Calculated properties

According to vdW-DF, a sheet of SnPtS4 (C2/m) (2 layers) has an ionization energy of 6.36 eV. According to GGA-PBEsol, a (11-20)-oriented ordered K0.5Na0.5I surface (No. 166) (9.4 Å slab) has an ionization energy of 5.55 eV.